Calculated properties

1. Nb3Os on InGaP2(110): r2SCAN interface energy 0.57 J/m²
2. P3112 V6C5(0001) on Pbcn CaB2O4(101): r2SCAN+rVV10 shortest distance across 1.41 Å, interface dipole 1.34 eV